BiGaIr2S6 (space group P21/m), Sn_Bi center by r²SCAN with HSE06 band edges → transition level above valence band (0/-1) 0.14 eV, transition level below conduction band (0/-1) 1.51 eV
CdGeN2 (space group I-42d), interstitial H by r²SCAN with HSE06 band edges → transition level above valence band (+1/0) 2.01 eV, transition level below conduction band (+1/0) 0.02 eV
hexagonal lanthanum oxide, C_La center by r²SCAN (remark: C_La(-3) can rearrange into a lower defect; C_La can rearrange into a lower defect; the host may rearrange around C_La(-4); the host may rearrange around C_La(-3)) → transition level above valence band (-3/-4) 3.30 eV
Al4SiO8 (space group C2/m), Al_Si center by HSE06 (remark: further charges may be stable) → transition level above valence band (0/-1) 0.70 eV, transition level below conduction band (0/-1) 5.93 eV
Cs3Pr2PmS6 (space group C2/m), Pr vacancy by r²SCAN+rVV10 with HSE06 band edges (remark: further charges may be stable; 4f levels left out) → transition level above valence band (-2/-3) 1.49 eV, transition level below conduction band (-2/-3) 1.51 eV
tetragonal germanium dioxide, (Al_Ge–Ga_Ge) defect complex by PBE0 (remark: the host may rearrange around Al_Ge–Ga_Ge(+1)) → transition level above valence band (+1/0) 0.41 eV
molybdenum trioxide (MoO3) (space group Pna21), V_Mo center by r²SCAN with HSE06 band edges (remark: further charges may be stable) → transition level above valence band (-2/-6) 2.75 eV, transition level below conduction band (-2/-6) 0.33 eV
triclinic La2W2O9, H_i center by DD-RSH-CAM → transition level above valence band (+1/0) 4.44 eV, transition level below conduction band (+1/0) 1.15 eV, transition level above valence band (0/-1) 5.25 eV, transition level below conduction band (0/-1) 0.34 eV
2H-MoSe2 (space group P63/mmc), F on Se's site by r²SCAN+rVV10 with HSE06 band edges (remark: The perfect crystal gains by a distortion that a defect or a carrier set off in another calculation, so it is probably unstable at 0 K, and these numbers are for the undistorted form) → transition level above valence band (+1/0) 0.63 eV, transition level below conduction band (+1/0) 0.84 eV, transition level above valence band (0/-1) 1.42 eV, transition level below conduction band (0/-1) 0.05 eV
AgCu2TaSe4 (space group P-42m), N_Se center by HSE06 → transition level above valence band (0/-1) 0.55 eV, transition level below conduction band (0/-1) 1.77 eV
lanthanum hafnate pyrochlore, Hf_i center by DD-RSH-CAM → transition level above valence band (+4/+3) 4.97 eV, transition level below conduction band (+4/+3) 2.23 eV, transition level above valence band (+3/+2) 5.03 eV, transition level below conduction band (+3/+2) 2.17 eV, transition level above valence band (+2/-2) 5.72 eV, transition level below conduction band (+2/-2) 1.48 eV
BaY2Te4 (space group Pnma), N_Te center, Wyck. 4c, x/a = 0.09, y/b = 0.25, z/c = 0.58 by r²SCAN+rVV10 with HSE06 band edges → transition level above valence band (0/-1) 0.03 eV, transition level below conduction band (0/-1) 1.38 eV
Ge(SO3)2 (space group P21/c), Sb on Ge's site by HSE06 → transition level above valence band (+1/-1) 3.11 eV, transition level below conduction band (+1/-1) 1.95 eV
Ca2Al2Hf2O9 (space group Pbcn), V_O center, Wyckoff position 8d at (0.01, 0.23, 0.93) by DD-RSH-CAM (remark: further charges may be stable) → transition level above valence band (+2/0) 5.15 eV, transition level below conduction band (+2/0) 3.34 eV, transition level above valence band (0/-1) 7.50 eV, transition level below conduction band (0/-1) 1.00 eV, transition level above valence band (-1/-2) 7.53 eV, transition level below conduction band (-1/-2) 0.97 eV
Ag4P2S7 (space group C2/c), S_i center by HSE06 → transition level above valence band (+1/0) 0.29 eV, transition level below conduction band (+1/0) 2.61 eV, transition level above valence band (0/-2) 2.07 eV, transition level below conduction band (0/-2) 0.83 eV
Ag2CdSnSe2S2 (space group Fmm2), V_Ag center by r²SCAN+rVV10 with HSE06 band edges → transition level above valence band (0/-1) 0.05 eV, transition level below conduction band (0/-1) 0.86 eV